[optB88-vdW//rev-vdW-DF2] reaction Ru(CH2CHCHCH2)(PhEt)* → Ru(PhEt)* + CH2CHCHCH2* on Ru(10-15) precovered with 5.9 NH per nm², 1.69 nm² cell, PhEt: ethylbenzene (remark: the same calculation in rev-vdW-DF2 missed its lab check on clean surfaces' barriers; the layer rearranges into a higher form than its reference, and a lower one may exist; the search may have missed a lower arrangement of the layer): intrinsic activation energy of the surface step, from the adsorbed reactant = 0.47 eV, TS energy vs. gas-phase reactant = -2.49 eV